At the DFT-PBEsol level, LuZrPSe (space group R3m, #160) shows a product of resistivity and electron mean free path, averaged over directions of 42.49 10⁻¹⁶ Ω m², a ρλ figure of merit for basal-plane transport of 35.79 10⁻¹⁶ Ω m², a c-axis resistivity scaling figure of merit (ρ0λ) of 67.93 10⁻¹⁶ Ω m², a VRH Poisson's ratio of 0.267, a polycrystalline longitudinal elastic wave velocity vl of 4.891 km/s and a vt (polycrystal) of 2.759 km/s.
At the DFT-r2SCAN level, intermetallic TiRh2Sn (space group I4/mmm, #139) shows a product of resistivity and electron mean free path, averaged over directions of 31.75 10⁻¹⁶ Ω m², a ρλ figure of merit for basal-plane transport of 51.63 10⁻¹⁶ Ω m², a c-axis resistivity scaling figure of merit (ρ0λ) of 17.94 10⁻¹⁶ Ω m², a VRH Poisson's ratio of 0.327, a polycrystalline longitudinal elastic wave velocity vl of 5.559 km/s and a vt (polycrystal) of 2.819 km/s.
At the DFT-PBEsol level, Ti2GaC (space group R-3m) shows a product of resistivity and electron mean free path, averaged over directions of 15.80 10⁻¹⁶ Ω m², a ρλ figure of merit for basal-plane transport of 12.17 10⁻¹⁶ Ω m², a c-axis resistivity scaling figure of merit (ρ0λ) of 39.19 10⁻¹⁶ Ω m², a VRH Poisson's ratio of 0.224, a polycrystalline longitudinal elastic wave velocity vl of 7.139 km/s and a vt (polycrystal) of 4.260 km/s.
According to DFT-PBEsol, Y2SbTe (space group R-3m, #166) has a product of resistivity and electron mean free path, averaged over directions of 17.98 10⁻¹⁶ Ω m², a ρλ figure of merit for basal-plane transport of 17.71 10⁻¹⁶ Ω m², a c-axis resistivity scaling figure of merit (ρ0λ) of 18.55 10⁻¹⁶ Ω m², a VRH Poisson's ratio of 0.267, a polycrystalline longitudinal elastic wave velocity vl of 4.282 km/s and a vt (polycrystal) of 2.415 km/s.
At the DFT-PBEsol level, NbPtCu (space group P-6m2) shows a product of resistivity and electron mean free path, averaged over directions of 7.596 10⁻¹⁶ Ω m², a ρλ figure of merit for basal-plane transport of 9.060 10⁻¹⁶ Ω m², a c-axis resistivity scaling figure of merit (ρ0λ) of 5.740 10⁻¹⁶ Ω m², a VRH Poisson's ratio of 0.336, a polycrystalline longitudinal elastic wave velocity vl of 5.088 km/s and a vt (polycrystal) of 2.531 km/s.
At the DFT-PBEsol level, LaYGa2 (space group P4/mmm) shows a product of resistivity and electron mean free path, averaged over directions of 20.00 10⁻¹⁶ Ω m², a ρλ figure of merit for basal-plane transport of 17.80 10⁻¹⁶ Ω m², a c-axis resistivity scaling figure of merit (ρ0λ) of 26.60 10⁻¹⁶ Ω m², a VRH Poisson's ratio of 0.280, a polycrystalline longitudinal elastic wave velocity vl of 4.135 km/s and a vt (polycrystal) of 2.286 km/s.
At the DFT-PBEsol level, intermetallic HfTiMoCu (space group P4mm, #99) shows a product of resistivity and electron mean free path, averaged over directions of 9.175 10⁻¹⁶ Ω m², a ρλ figure of merit for basal-plane transport of 8.489 10⁻¹⁶ Ω m², a c-axis resistivity scaling figure of merit (ρ0λ) of 10.94 10⁻¹⁶ Ω m², a VRH Poisson's ratio of 0.343, a polycrystalline longitudinal elastic wave velocity vl of 4.713 km/s and a vt (polycrystal) of 2.302 km/s.
At the DFT-PBEsol level, WVSi2 (tungsten vanadium silicide) (space group P-6m2, #187) shows a product of resistivity and electron mean free path, averaged over directions of 10.55 10⁻¹⁶ Ω m², a ρλ figure of merit for basal-plane transport of 10.01 10⁻¹⁶ Ω m², a c-axis resistivity scaling figure of merit (ρ0λ) of 11.84 10⁻¹⁶ Ω m² and a VRH Poisson's ratio of 0.361.
At the DFT-PBEsol level, CaInGe (calcium indium germanide) (space group P3m1, #156) shows a product of resistivity and electron mean free path, averaged over directions of 20.62 10⁻¹⁶ Ω m², a ρλ figure of merit for basal-plane transport of 24.89 10⁻¹⁶ Ω m², a c-axis resistivity scaling figure of merit (ρ0λ) of 15.36 10⁻¹⁶ Ω m², a VRH Poisson's ratio of 0.249, a polycrystalline longitudinal elastic wave velocity vl of 3.986 km/s and a vt (polycrystal) of 2.304 km/s.
At the DFT-PBEsol level, Y2RuSi (space group P4/mmm) shows a product of resistivity and electron mean free path, averaged over directions of 14.03 10⁻¹⁶ Ω m², a ρλ figure of merit for basal-plane transport of 16.54 10⁻¹⁶ Ω m², a c-axis resistivity scaling figure of merit (ρ0λ) of 10.76 10⁻¹⁶ Ω m², a VRH Poisson's ratio of 0.321, a polycrystalline longitudinal elastic wave velocity vl of 4.931 km/s and a vt (polycrystal) of 2.532 km/s.
According to DFT-PBEsol, LaYSeP (space group R3m) has a product of resistivity and electron mean free path, averaged over directions of 18.60 10⁻¹⁶ Ω m², a ρλ figure of merit for basal-plane transport of 17.42 10⁻¹⁶ Ω m², a VRH Poisson's ratio of 0.258, a polycrystalline longitudinal elastic wave velocity vl of 5.070 km/s, a vt (polycrystal) of 2.896 km/s and an elastic Debye temperature θD of 329.0 K.
At the DFT-PBEsol level, intermetallic WRuIr2 (space group P4/mmm, #123) shows a product of resistivity and electron mean free path, averaged over directions of 10.44 10⁻¹⁶ Ω m², a ρλ figure of merit for basal-plane transport of 11.31 10⁻¹⁶ Ω m², a c-axis resistivity scaling figure of merit (ρ0λ) of 9.039 10⁻¹⁶ Ω m², a VRH Poisson's ratio of 0.237, a polycrystalline longitudinal elastic wave velocity vl of 5.925 km/s and a vt (polycrystal) of 3.477 km/s.